Computed values

We ran r²SCAN+rVV10 on an m-HfO$_2$ (-111) slab in vacuum (P21/c, 3 cation layers) (after in-plane lattice relaxation, areas referred to the as-cut slab, bare surfaces) (remark: not checked against measurements) and found that its layer-resolved ECoN averaged over both slab faces, cation layer 1 from the surface is 5.9 and its layer-resolved ECoN averaged over both slab faces, cation layer 2 from the surface is 6.9.
When an unsupported 8-cation-layer (011) slab cleaved from ferroelectric o-ZrO$_2$ (Pca21) (P along [001], double-sided H$_2$O adsorption (2 per face) with 1 H⁺ removed at P+ and re-adsorbed at P−, all per 38 Å² cell) is calculated with r²SCAN+rVV10 (remark: not checked against measurements), the CN_eff (cation layer 1 from the polarization's positive face) is 5.6, the CN_eff (cation layer 2 from the polarization's positive face) is 6.8, the CN_eff (cation layer 3 from the polarization's positive face) is 6.7, the CN_eff (cation layer 4 from the polarization's positive face) is 6.7, the CN_eff (cation layer 5 from the polarization's positive face) is 6.7 and the CN_eff (cation layer 6 from the polarization's positive face) is 6.7.
When an unsupported 6-cation-layer (100) slab cleaved from ferroelectric o-Hf$_{0.5}$Zr$_{0.5}$O$_2$ (Pca21) (polar c axis, alternating Hf and Zr planes, under -3% biaxial strain, clean surfaces) is calculated with r²SCAN+rVV10 (remark: not checked against measurements), the CN_eff (cation layer 1 from the polarization's positive face) is 4.9, the CN_eff (cation layer 2 from the polarization's positive face) is 6.3, the CN_eff (cation layer 3 from the polarization's positive face) is 6.7, the CN_eff (cation layer 4 from the polarization's positive face) is 6.7, the CN_eff (cation layer 5 from the polarization's positive face) is 6.3 and the CN_eff (cation layer 6 from the polarization's positive face) is 4.9.